Formula	System	Method	Remark	Result
OH-covered SiO2 (101) surface (α-cristobalite model) with 4.9 (Si-O)3Si-OH groups per nm²	etch step (*CH2)2(*O)SiF + HF(g) + HF(g) → (*CH2)(*O)SiF2 + *CH3 + HF(g) (HF breaking the Si-C back bond, with a second HF as the proton's relay; CH2 in place of two of the site's O neighbours), 1.63 nm² surface cell	transition-state theory on ωB97M-V//r²SCAN+rVV10	r2SCAN+rVV10 missed its lab check on barriers	log10 of the rate constant of crossing the barrier in s⁻¹ (from the adsorbed state, 25 °C) -31.2; log10 of the rate constant of crossing the barrier in s⁻¹ (from the adsorbed state, 250 °C) -12.6; log10 of the rate constant of crossing the barrier in s⁻¹ (from the adsorbed state, 600 °C) -2.7
Al0.25Ga0.75N(0001):H	reaction H* + H* → H2(g) (recombinative desorption) at two neighbouring top atoms (Ga-H and Ga-H), H coverage of 3/4 monolayer, surface supercell of 1.04 nm²	transition-state theory on RPBE//r²SCAN+rVV10	r2SCAN+rVV10 missed its lab check on barriers; one random arrangement of the alloy	log10 of the rate constant of crossing the barrier in s⁻¹ (700 °C) 2.6; log10 of the rate constant of crossing the barrier in s⁻¹ (900 °C) 4.6; log10 of the rate constant of crossing the barrier in s⁻¹ (1100 °C) 6.1
otherwise Br-terminated Si(001)-(2×1)	reaction Si2H6(g) → SiH3* + SiH3* (dissociative adsorption) at the two atoms of one dimer (bare Si and bare Si), 2.36 nm² surface cell	transition-state theory on HSE06-D3(BJ)//r²SCAN+rVV10	r2SCAN+rVV10 missed its lab check on barriers	log10 of the rate constant of crossing the barrier in s⁻¹ (from the adsorbed state, 800 °C) 8.9; log10 of the rate constant of crossing the barrier in s⁻¹ (from the adsorbed state, 1000 °C) 9.4
hydroxylated alpha-Al2O3 (0001) surface with 15.3 bridging OH groups per square nanometre	reaction O-H* + (O)2AlMe* → (O)3Al* + CH4 (later ligand exchange; following O-H* + AlMe3 → O-AlMe2* + CH4 and then O-H* + O-AlMe2* → (O)2AlMe* + CH4; the grafted Al is bonded to one Al, two O and one OH of the surface), 1.37 nm² surface cell	transition-state theory on ωB97M-V//r²SCAN+rVV10	r2SCAN+rVV10 missed its lab check on barriers	log10 of the rate constant of crossing the barrier in s⁻¹ (100 °C) -16.4; log10 of the rate constant of crossing the barrier in s⁻¹ (200 °C) -10.4; log10 of the rate constant of crossing the barrier in s⁻¹ (300 °C) -6.5; log10 of the rate constant of crossing the barrier in s⁻¹ (400 °C) -3.7
slab of Si0.5Ge0.5(100) with OH and H bonded to the Si and Ge atoms of each dimer, respectively, on alternating sides of the row	etch step (*Ge)(*GeH)(*Si)Si(OH) + HF(g) + H2O(g) → (*GeH)(*Si)SiF(OH) + *GeH + H2O(g) (HF breaking the Si-Ge back bond, with H2O as the proton's relay), target Si bound before the step to O at 1.66 Å, another Si at 2.36 Å and two Ge neighbours at 2.39 and 2.47 Å, 2.39 Å bond severed, in-plane cell area 1.22 nm²	transition-state theory on r²SCAN+rVV10	this method missed its lab check on barriers; one random arrangement of the alloy	log10 of the rate constant of crossing the barrier in s⁻¹ (from the adsorbed state, 25 °C) -15.7; log10 of the rate constant of crossing the barrier in s⁻¹ (from the adsorbed state, 250 °C) -3.6; log10 of the rate constant of crossing the barrier in s⁻¹ (from the adsorbed state, 600 °C) 2.9
bilayer-stepped 4H-SiC(0001), otherwise H-saturated	reaction SiH3* + H* → SiH2* + H2(g) (elimination from an adsorbed fragment; the group's H leaves with the other site's H, and its Si atom bonds to that site) at two neighbouring atoms of a step's edge (C-SiH3 and C-H), 2.62 nm² surface cell	transition-state theory on ωB97M-V//r²SCAN+rVV10	not checked against measurements	log10 of the rate constant of crossing the barrier in s⁻¹ (from the start of the path, 1100 °C) 0.8; log10 of the rate constant of crossing the barrier in s⁻¹ (from the start of the path, 1350 °C) 2.8; log10 of the rate constant of crossing the barrier in s⁻¹ (from the start of the path, 1600 °C) 4.3
Mo(110) with 0.9 F per nm² on its terrace	etch step *MoF2 + *F → MoF3(g) (the Mo is an adatom, and takes F from the terrace), 1.12 nm² cell	transition-state theory on rev-vdW-DF2//r²SCAN+rVV10	not checked against measurements; the products lie above the transition state	log10 of the rate constant of crossing the barrier in s⁻¹ (25 °C) -0.7; log10 of the rate constant of crossing the barrier in s⁻¹ (250 °C) 5.1; log10 of the rate constant of crossing the barrier in s⁻¹ (600 °C) 8.2
otherwise H-terminated Ge(110)	reaction CH3* + H* → CH4(g) (recombinative desorption) at two bonded surface atoms (Ge-CH3 and Ge-H), 1.36 nm² surface cell	transition-state theory on RPBE//r²SCAN+rVV10	r2SCAN+rVV10 missed its lab check on barriers; a higher saddle may lie on the way; the surface rearranged as it relaxed	log10 of the rate constant of crossing the barrier in s⁻¹ (300 °C) -6.6; log10 of the rate constant of crossing the barrier in s⁻¹ (400 °C) -3.6; log10 of the rate constant of crossing the barrier in s⁻¹ (500 °C) -1.4
Pt(111) + 0.9 Cl nm⁻² (terrace)	etch step *PtCl + *Cl → PtCl2(g) (the Pt is an adatom, and takes Cl from the terrace), 1.07 nm² surface cell	transition-state theory on rev-vdW-DF2//r²SCAN+rVV10	not checked against measurements; its electronic state is in doubt; the products lie above the transition state; the saddle may be that of another motion	log10 of the rate constant of crossing the barrier in s⁻¹ (25 °C) 9.9; log10 of the rate constant of crossing the barrier in s⁻¹ (250 °C) 11.3; log10 of the rate constant of crossing the barrier in s⁻¹ (600 °C) 12.0
α-AlF3(11-20)	ligand transfer F* + Al(CH3)3 → CH3* + AlF(CH3)2, which hands CH3 to a top Al atom (originally bonded to 5 F), 1.39 nm² cell	transition-state theory on RPBE//r²SCAN+rVV10	r2SCAN+rVV10 missed its lab check on barriers; a higher saddle may lie on the way; the products lie above the transition state	log10 of the rate constant of crossing the barrier in s⁻¹ (from the adsorbed state, 150 °C) 11.7; log10 of the rate constant of crossing the barrier in s⁻¹ (from the adsorbed state, 250 °C) 12.0; log10 of the rate constant of crossing the barrier in s⁻¹ (from the adsorbed state, 350 °C) 12.2
bare amorphous InGaZnO4	reaction MoO2Cl2 → MoO2Cl* + Cl* (dissociative adsorption), 1.16 nm² cell	transition-state theory on r²SCAN+rVV10	this method missed its lab check on barriers; one patch of a glass that a learned potential made	log10 of the rate constant of crossing the barrier in s⁻¹ (from the adsorbed state, 100 °C) 2.8; log10 of the rate constant of crossing the barrier in s⁻¹ (from the adsorbed state, 200 °C) 5.0; log10 of the rate constant of crossing the barrier in s⁻¹ (from the adsorbed state, 300 °C) 6.4; log10 of the rate constant of crossing the barrier in s⁻¹ (from the adsorbed state, 400 °C) 7.4
(0001) surface of GaN with hydrogen coverage outside the reaction site and a single scandium atom in the nearest like top-layer position not bonded to that site	reaction NH2* + H* → NH3(g) (recombinative desorption) at two neighbouring top atoms (Ga-NH2 and Ga-H), H coverage of 3/4 monolayer, surface supercell of 1.05 nm²	transition-state theory on rev-vdW-DF2//r²SCAN+rVV10	r2SCAN+rVV10 missed its lab check on barriers; the products lie above the transition state; the surface rearranged as it relaxed	log10 of the rate constant of crossing the barrier in s⁻¹ (700 °C) 3.1; log10 of the rate constant of crossing the barrier in s⁻¹ (900 °C) 4.9; log10 of the rate constant of crossing the barrier in s⁻¹ (1100 °C) 6.2